Simulation summary

Formula & Space group & Case & Method & Remark & Result \\
\hline
rhombohedral FePt(11-20) surface & R-3m, #166 & 5.4 Å slab & DFT (PBEsol) & - & work function 4.83 eV \\
orthorhombic Y4SeSTe4 & Imm2, #44 & - & PET-OMat-S (machine-learned potential) & - & bulk modulus 45 GPa \\
rhombohedral KRb3Se2Br6Cl6 & R3m, #160 & antimony-for-selenium substitution (Sb_{Se}) (site 2 of 2), 1 out of 4 & DFT (PBE) & doubtful: the moment doesn't fit the electron count, so bands are partly filled on this k-mesh & net spin moment of the cell 0.556 μB; largest spin moment on one atom 0.101 μB \\
rhombohedral LiSr3IrO6 & R-3c, #167 & - & DFT (PBEsol) & - & net moment 0.18 μB/atom \\
fluorite-type NbH2 & Fm-3m & - & DFT (LDA) & - & density of states within about 0.4 eV of the Fermi level 0.363 states/eV per atom \\
orthorhombic ordered Sn0.5Si0.5O2 & C222_1, #20 & - & DFT (PBEsol) & - & energy of formation -2.05 eV/atom \\
AlN(10-10) surface & - & 13.5 Å slab & revTPSS & doubtful: it includes the strain energy of another functional's geometry & surface energy 2.31 J/m2 \\
hexagonal-diamond Ge(11-20) surface & - & d_slab = 6.0 Å, hydrogen termination & PBE+rVV10L & - & electron affinity 3.06 eV \\
monoclinic Sn4SSe2Te & Pm, #6 & - & rev-vdW-DF2 & - & mean electron mass 0.22 m_e \\
P-Cu2WS4 & - & - & optB88-vdW & - & energy of formation -0.54 eV/atom \\
hexagonal CoAl(11-20) surface & P-6m2, #187 & 8.1 Å slab & DFT (LDA) & - & work function 4.16 eV \\
zinc-blende CdTe & F-43m & Bi substituting for Te, 1 in 16 & DFT (r2SCAN) & doubtful: it includes the strain energy of another functional's geometry & substitution energy 2.11 eV \\
triclinic InGa3Al2P2As4 & P1, #1 & - & HSE03 & - & theoretical widest gap near the Fermi level 1.771 eV; theoretical gap between filled and empty levels 1.771 eV \\
TiTa2 & P-3m1 & (0001) surface, 8.5 Å film & vdW-DF2 & - & density of states within about 0.2 eV of the Fermi level 1.598 states/eV per atom \\
β-Sn(100) surface & - & 5.9 Å slab & DFT (PBE) & - & density of states within about 0.2 eV of the Fermi level 0.581 states/eV per atom \\
trigonal ordered Ge0.75Sn0.25(10-10) surface & P-3m1, #164 & d_slab = 7.2 Å, hydrogen termination & DFT (PBEsol) & - & distance between the film's outermost nuclei other than H 6.034 Å; shortest distance between two atoms other than H 2.446 Å \\